[r²SCAN] monoclinic BaTeO4 [#14], H-for-O substitution (site 3 of 4), 1 of 32 replaced: substitution energy = 3.64 eV
[r²SCAN] Mn3Sn2Se2 [R-3m], Sb substituting for Sn (12-fold site), 1 in 8 (remark: doubtful: it includes the strain energy of another functional's geometry): substitution energy = -0.01 eV
[SevenNet-0 (machine-learned potential)] double perovskite Ba2MgUO6, K-for-Ba substitution, 1 of 8 replaced: substitution energy = 3.21 eV
[GGA-PBEsol] rhombohedral TaCoNiSi3 [#160], As-for-Si substitution (next to 3 Co and 1 Ni), 1 of 12 replaced: substitution energy = 0.80 eV
[r²SCAN] hexagonal Ti2Sn [#194], Hf-for-Ti substitution (14-fold site), 1 of 24 replaced: substitution energy = 0.03 eV
[HSE] CoCu3Al6 [P3m1], Si substituting for Al (site 6 of 6), 1 in 18 (remark: doubtful: it includes the strain energy of another functional's geometry): substitution energy = 1.01 eV
[optPBE-vdW] D019 Fe3Ga, Co-for-Fe substitution, 1 of 18 replaced (remark: doubtful: it includes the strain energy of another functional's geometry): substitution energy = -0.05 eV
[SevenNet-l3i5 (machine-learned potential)] FeGa3 [P42/mnm], Ta substituting for Ga (2-fold site), 1 in 24: substitution energy = 1.04 eV
[r²SCAN] TaPd [P4/nmm], Pt substituting for Pd, 1 in 16: substitution energy = -0.69 eV
[PET-OMAD-S (machine-learned potential)] CaLaAl2Si2 [P-3m1], Na substituting for Ca, 1 in 4: substitution energy = 1.52 eV
[GGA-PBEsol] Sr2PbO4-type Cd2SnO4, Ni-for-Sn substitution, 1 of 4 replaced: substitution energy = 3.54 eV
[LDA] SnGe5C2 [Cm], B substituting for C (next to 4 Ge), 1 in 8 (remark: doubtful: it includes the strain energy of another functional's geometry): substitution energy = -1.47 eV
[r²SCAN] Ba2CaYTe4 [P2/m], Zr substituting for Y, 1 in 4: substitution energy = 2.29 eV
[r²SCAN+rVV10] Mg2Cd3Se5 [I-4m2], I substituting for Se (site 1 of 3), 1 in 25 (remark: doubtful: it includes the strain energy of another functional's geometry): substitution energy = 1.23 eV
[SevenNet-l3i5+D3(BJ) (machine-learned potential)] orthorhombic ordered BaSe0.5Te0.5 [#59], Cl-for-Se substitution, 1 of 8 replaced: substitution energy = -1.14 eV
[r²SCAN+SOC] Sc4C3 [I-43d], Ti substituting for Sc, 1 in 32: substitution energy = 0.52 eV
[PET-OMat-S (machine-learned potential)] orthorhombic ordered Mg0.25Cd0.5Hg0.25Te [#38], In-for-Cd substitution, 1 of 8 replaced: substitution energy = 0.39 eV
[WC] monoclinic CaCoGa4 [#11], Al-for-Co substitution, 1 of 4 replaced (remark: doubtful: it includes the strain energy of another functional's geometry): substitution energy = 0.72 eV
[BEEF-vdW] tetragonal LaZnNiGe2 [#119], Au-for-Zn substitution, 1 of 5 replaced (remark: doubtful: it includes the strain energy of another functional's geometry): substitution energy = 0.16 eV
[r²SCAN+rVV10] tetragonal Rb3MgH5 [#140], Na-for-Rb substitution (8-fold site), 1 of 12 replaced (remark: doubtful: it includes the strain energy of another functional's geometry): substitution energy = 0.43 eV
[r²SCAN+rVV10] tetragonal VN [#109], Pb-for-vanadium substitution, 1 of 18 replaced: substitution energy = 9.21 eV
[GGA-PBEsol] enargite-type Cu3SbS4, Si-for-S substitution (site 3 of 3), 1 of 16 replaced: substitution energy = 1.47 eV
[GGA-PBEsol] Ti2Nb4N3 [Cm], Hf substituting for Nb (site 3 of 3), 1 in 12: substitution energy = -0.19 eV
[SevenNet-0 (machine-learned potential)] Sr2Au4Ga3Al [C222], In substituting for Au (site 3 of 3), 1 in 12: substitution energy = 0.96 eV